| Formula | Symmetry | Functional | Remark | GaAlSe<sub>3</sub>–InAlSe<sub>3</sub> mixing energy (Cc endmembers as reference) [meV atom⁻¹] |
|---|---|---|---|---|
| triclinic Al2GaInSe6 | P1, No. 1 | HSE06 hybrid DFT | doubtful: it includes the strain energy of another functional's geometry | 2.352 |